Formula	Symmetry	System	Functional	Remark	Result
CuAl8Si7O28	P1	-	r²SCAN	-	modulus of rigidity 77 GPa; Young's modulus E 194 GPa
Mg16TiSn15As16P16	C2	-	HSEsol	-	enthalpy of formation -0.4 eV per atom
Ag16AuSn7Se16S8	Pm	-	r²SCAN+rVV10	-	ρ 5.82 g/cm^3; ΔE vs. competing phases 67 meV atom⁻¹; cohesive energy 3.27 eV per atom; density of states at the Fermi level 0.17 per eV per atom
Bi8In3GaNb4O28	P2/m	-	HSE	-	volume per atom 14 Å³ per atom
ZnMnSi2O6	C2/c	-	r²SCAN+rVV10	-	max. atomic moment 4.19 Bohr magnetons; J_s 0.00 T; energy change from FM to the most stable non-FM ordering -2 meV per magnetic atom
V3CAs	Cmcm	neutral carbon-site vacancy, at the C-rich extreme	r²SCAN	-	energy of formation 1.4 eV
CrSnSbO6	P42nm	-	r²SCAN+U	-	volume per atom 11 Å³ per atom
NiMnP2O7	C2	-	HSE	-	volume per atom 11 Å³ per atom
In2TeSe	P-6m2	(0001) surface plane, slab: large	the study of adsorption in HSE06 (starting from r²SCAN+rVV10's structures)	-	CO adsorption energy (HSE06) 0.28 eV
KWBr6	Cm	(0 1 0) surface plane	RPBE	relaxed again to an a axis 16% longer than its try's	DFT-RPBE adsorption energy E_ads of H 0.70 eV; DFT-RPBE adsorption energy E_ads of S 2.07 eV; difference in energy of adsorption (H minus S) at the GGA-RPBE level -1.36 eV
HfSe2S	P21/m	-	HSE	-	theoretical min. direct gap 1.46 eV
Mn2FeSn	Imm2	(1 1 2) surface plane	RPBE	-	DFT-RPBE adsorption energy E_ads of N -0.82 eV